formula	symmetry	system	functional	result
NaCaPt2Cd	Pmmn	-	DFT (r2SCAN)	mean atomic volume 21.7 Å3/atom
(CNCl)2(CO2)	C2/m	-	r2SCAN+D4	enthalpy of formation -0.24 eV per atom
BaPbV2O6	I4mm	-	r2SCAN+U	mean atomic volume 13.7 Å3/atom
MnFe3N4	I-42m	-	DFT (r2SCAN)	maximum on-site magnetic moment 3.15 μB; net magnetization 0.11 T; spin polarization ratio at the Fermi energy (absolute value) 63 %; energy gain of the FM state over the most stable alternative spin configuration -231 meV per magnetic atom
Ti4H7	P-43m	-	derived from r2SCAN and from the RPA on formation and cohesion (on PBE's orbitals)	RPA correction to E_form 0.07 eV per atom
WRuB	Pnma	spin polarization neglected	DFT (r2SCAN)	incompressibility 320 GPa
ZnFe2Se4	I-4	-	hybrid DFT (HSE06)	maximum on-site magnetic moment 3.74 μB; net magnetization 0.00 T
KCu3Te2	C2/m	-	DFT (r2SCAN)	density ρ 5.74 g cm⁻³; energy relative to competing phases 22 meV/atom; atomization energy per atom 3.24 eV per atom
CoWOF6	Cmc21	-	DFT-PBE	enthalpy of formation -2.27 eV per atom
LaAlSiTe	P-3m1	-	r2SCAN+rVV10	incompressibility 35 GPa
LaRuRh2Ge2	Cmmm	-	DFT (r2SCAN)	magnetization M 0.00 μ_B/atom
AlSbTe	I-4m2	-	r2SCANh	mean atomic volume 44.0 Å3/atom